formula  space group  functional  formation energy per atom [eV/atom]
PtGe2O6  P42/mnm  r²SCAN  -1.4